Simulation summary

Q: What does rev-vdW-DF2 give for CH3OH adsorbed on Ir(111) precovered with 1.9 hfac per nm² (1.61 nm² cell, hfac: hexafluoroacetylacetonate) (remark: this method missed its lab check on clean surfaces)?
A: The chemisorption or physisorption energy (negative if bound) is -0.92 eV.

Q: What does RPBE//rev-vdW-DF2 give for atomic I on O-precovered Ru(0001) (9.8 O/nm²) (1.02 nm² cell) (remark: the same calculation in rev-vdW-DF2 missed its lab check on clean surfaces)?
A: The chemisorption or physisorption energy (negative if bound) is -2.07 eV and the shift in adsorption energy vs. the clean surface (positive if weaker) is 0.91 eV.

Task: estimate the optB88-vdW//rev-vdW-DF2 result for H2O2 adsorbed on Rh(111) with a precoverage of 3.0 PF3 nm⁻² (1.01 nm² cell) (remark: the same calculation in rev-vdW-DF2 missed its lab check on clean surfaces).
Answer: chemisorption or physisorption energy (negative if bound) -0.73 eV

Task: estimate the optB88-vdW//rev-vdW-DF2 result for (CH3)3CNH2 adsorbed on Mo(110) precovered with 1.1 PhMe per nm² (1.75 nm² cell) (remark: the same calculation in rev-vdW-DF2 missed its lab check on clean surfaces).
Answer: chemisorption or physisorption energy (negative if bound) -1.30 eV